Simulation summary

Compound; System; Method; Electron affinity [eV]
chalcopyrite AgAlS2(110) slab; thickness t = 8.0 Å; HSE06; 3.55